formula  space group  method  ordinary refractive index at 589 nm  real part of the refractive index for E ∥ c at 589 nm
KLiNpF6  P-31c  r²SCAN shifted to the HSE06 gap  1.45  1.43